First-principles data

compound & symmetry & system & theory & remark & result \\
\hline
P42/nmc-phase ZrO$_2$ with 3.12% O-site vacancies left uncompensated & - & constrained to polar-phase (111) (ε$_{biaxial}$ = -2%), own most stable orientation, Zr$_{32}$O$_{62}$ per cell & r²SCAN+rVV10 & - & volumetric mass density 6.084 g cm⁻³; ω$_{eff}$ of the polar phonons 252 cm-1 \\
AlN (wurtzite), Zn content 16.7% and Zr content 16.7% of cation sites & - & (0001) growth plane, +3% biaxial strain, disorder represented by a single quasi-random Al$_{32}$Zn$_8$Zr$_8$N$_{48}$ supercell & r²SCAN+rVV10 & - & volumetric mass density 4.124 g cm⁻³; effective polar phonon wavenumber perpendicular to c 545 cm-1; effective polar optical phonon frequency parallel to the c axis 430 cm-1 \\
tetragonal (P42/nmc) Hf$_{0.5}$Zr$_{0.5}$O$_2$:Al with Al at a cation-site fraction of 6.25% and compensating V_O at an O-site fraction of 1.56% & - & zero stress, one Hf$_{15}$Zr$_{15}$Al$_2$O$_{63}$ special quasirandom structure (SQS) & r²SCAN+rVV10 & the tetragonal cell is distorted, and is tetragonal only on average & volumetric mass density 8.018 g cm⁻³ \\
tetragonal HfO$_2$ in P42/nmc with Al at 12.5% and Si at 6.25% of the cation sites and O vacancies at 3.12% of the O sites for charge neutrality & - & zero stress, one Hf$_{26}$Al$_4$Si$_2$O$_{62}$ special quasirandom structure (SQS) & r²SCAN+rVV10 & the tetragonal cell is distorted, and is tetragonal only on average & volumetric mass density 9.290 g cm⁻³; ω$_{eff}$ of the polar phonons 267 cm-1 \\
Ta2N & P-3m1 & randomly placed Al atoms on Ta sites, 6.1 per 100 lattice sites, or 9% of the Ta sites & PBEsol & - & crystallographic density D$_x$ 14.8 g cm⁻³; volume change relative to the perfect crystal with the same number of lattice sites (uncertainty at least 0.5 percentage points) -1.6 % \\
monoclinic (P21/c) Hf$_{0.5}$Zr$_{0.5}$O$_2$ with Gd on 12.5% and Ge on 6.25% of cation sites and compensating vacancies on 3.12% of O sites & - & zero stress, one Hf$_{13}$Zr$_{13}$Gd$_4$Ge$_2$O$_{62}$ special quasirandom structure (SQS) & r²SCAN+rVV10 & - & volumetric mass density 7.747 g cm⁻³ \\
monoclinic HfO$_2$ (P21/c) missing 3.12% of its O atoms, with the resulting vacancies uncompensated & - & constrained to polar-phase (001) (ε$_{biaxial}$ = 0%), own most stable orientation, Hf$_{32}$O$_{62}$ per cell & r²SCAN+rVV10 & - & volumetric mass density 10.259 g cm⁻³; ω$_{eff}$ of the polar phonons 351 cm-1 \\
Zn-substituted wurtzite GaN, 12.5% on cation sites, with 4.17% of N sites vacant to compensate & - & zero stress, one Ga$_{42}$Zn$_6$N$_{46}$ special quasirandom structure (SQS) & r²SCAN+rVV10 & - & volumetric mass density 5.960 g cm⁻³; effective polar phonon wavenumber perpendicular to c 548 cm-1; effective polar optical phonon frequency parallel to the c axis 524 cm-1 \\
Cu & Fm$\bar{3}$m, No. 225 & random distribution of interstitial oxygen, 5.8 for every 100 atomic sites of the perfect crystal & PBEsol & - & crystallographic density D$_x$ 8.94 g cm⁻³; volume change relative to the perfect crystal with the same number of lattice sites (uncertainty at least 0.5 percentage points) 5.8 % \\
tetragonal (P42/nmc) ZrO$_2$:Gd with Gd at a cation-site fraction of 6.25% and compensating V_O at an O-site fraction of 1.56% & - & epitaxially strained to the (001) plane of the polar phase at -3% biaxial strain, in its own lowest-energy orientation, single Zr$_{30}$Gd$_2$O$_{63}$ SQS & r²SCAN+rVV10 & - & volumetric mass density 6.371 g cm⁻³; ω$_{eff}$ of the polar phonons 255 cm-1 \\
polar orthorhombic (Pca21) ZrO2 with Mn on 6.25% of the cation sites and compensating vacancies on 3.12% of the O sites & - & stress-free, one quasi-random Zr30Mn2O62 cell & r²SCAN+rVV10 & - & volumetric mass density 5.867 g cm⁻³; ω$_{eff}$ of the polar phonons 301 cm-1 \\
Ce-substituted HfO$_2$ with the tetragonal P42/nmc structure and an Ce cation fraction of 6.25% & - & zero stress, one Hf$_{30}$Ce$_2$O$_{64}$ special quasirandom structure (SQS) & r²SCAN+rVV10 & - & volumetric mass density 10.351 g cm⁻³; ω$_{eff}$ of the polar phonons 152 cm-1 \\
tetragonal (P42/nmc) Hf$_{0.5}$Zr$_{0.5}$O$_2$:Er with Er at a cation-site fraction of 12.5% and compensating V_O at an O-site fraction of 3.12% & - & zero stress, one Hf$_{14}$Zr$_{14}$Er$_4$O$_{62}$ special quasirandom structure (SQS) & r²SCAN+rVV10 & - & volumetric mass density 8.411 g cm⁻³; ω$_{eff}$ of the polar phonons 249 cm-1 \\
solid Al(iPr-guan)2H & - & molecular solid, space group: P21/c, formula units per primitive cell: 4 & rev-vdW-DF2 & - & mass per unit volume 1.108 g cm⁻³; length of the unique-axis lattice vector 8.946 Å \\
tetragonal (P42/nmc) Hf$_{0.5}$Zr$_{0.5}$O$_2$:Y with Y at a cation-site fraction of 6.25% and compensating V_O at an O-site fraction of 1.56% & - & epitaxially strained to the (001) plane of the polar phase at +1% biaxial strain, in its own lowest-energy orientation, single Hf$_{15}$Zr$_{15}$Y$_2$O$_{63}$ SQS & r²SCAN+rVV10 & the tetragonal cell is distorted, and is tetragonal only on average & volumetric mass density 7.888 g cm⁻³; ω$_{eff}$ of the polar phonons 209 cm-1 \\
solid Hf(BH4)4 & - & molecular crystal, space group P-43m, 1 formula unit per primitive cell, hypothetical packing copied from the Zr analogue & rev-vdW-DF2 & the crystal has an imaginary mode & mass per unit volume 2.054 g cm⁻³; lattice constant 5.772 Å \\
crystalline BF$_3$ & - & molecular solid, space group: P$\bar{1}$, formula units per primitive cell: 8 & rev-vdW-DF2 & - & mass per unit volume 1.980 g cm⁻³; lowest optic mode frequency at the Brillouin-zone centre 7 cm-1 \\
Sn-doped polar orthorhombic HfO$_2$ (Pca2₁) with Sn on 3.12% of cation sites & - & zero stress, one Hf$_{31}$SnO$_{64}$ special quasirandom structure (SQS) & r²SCAN+rVV10 & - & volumetric mass density 10.464 g cm⁻³; ω$_{eff}$ of the polar phonons 311 cm-1 \\
hexagonal wurtzite Al$_{0.67}$Sc$_{0.33}$N with a cation-site Ca fraction of 4.17% and an anion-site O fraction of 4.17% & - & zero stress, one Al$_{30}$Sc$_{16}$Ca$_2$N$_{46}$O$_2$ special quasirandom structure (SQS) & r²SCAN+rVV10 & - & volumetric mass density 3.380 g cm⁻³; effective polar phonon wavenumber perpendicular to c 599 cm-1; effective polar optical phonon frequency parallel to the c axis 447 cm-1 \\
w-Al$_{0.75}$Sc$_{0.25}$N:B with B at 4.17% of cation sites & - & zero stress, one Al$_{34}$Sc$_{12}$B$_2$N$_{48}$ special quasirandom structure (SQS) & r²SCAN+rVV10 & - & volumetric mass density 3.382 g cm⁻³; effective polar phonon wavenumber perpendicular to c 614 cm-1; effective polar optical phonon frequency parallel to the c axis 506 cm-1 \\
w-GaN:Er with Er at 25% of cation sites & - & zero stress, one Ga$_{36}$Er$_{12}$N$_{48}$ special quasirandom structure (SQS) & r²SCAN+rVV10 & - & volumetric mass density 7.108 g cm⁻³; effective polar phonon wavenumber perpendicular to c 509 cm-1; effective polar optical phonon frequency parallel to the c axis 444 cm-1 \\
monoclinic Hf$_{0.5}$Zr$_{0.5}$O$_2$ (P21/c) missing 1.56% of its O atoms, with the resulting vacancies uncompensated & - & epitaxially strained to the (111) plane of the polar phase at -2% biaxial strain, in its own lowest-energy orientation, single Hf$_{16}$Zr$_{16}$O$_{63}$ SQS & r²SCAN+rVV10 & the monoclinic phase is strongly distorted & volumetric mass density 8.017 g cm⁻³; ω$_{eff}$ of the polar phonons 321 cm-1 \\
polar orthorhombic (Pca21) ZrO2 with Gd on 12.5% of the cation sites, Ti on 6.25% of the cation sites and compensating vacancies on 3.12% of the O sites & - & stress-free, one quasi-random Zr26Gd4Ti2O62 cell & r²SCAN+rVV10 & the polar phase is strongly distorted & volumetric mass density 6.181 g cm⁻³; ω$_{eff}$ of the polar phonons 283 cm-1 \\
polar orthorhombic (Pca21) Hf0.5Zr0.5O2 with Se on 3.12% of the anion sites & - & zero stress, one Hf$_{16}$Zr$_{16}$O$_{62}$Se$_2$ special quasirandom structure (SQS) & r²SCAN+rVV10 & - & volumetric mass density 8.290 g cm⁻³; ω$_{eff}$ of the polar phonons 290 cm-1 \\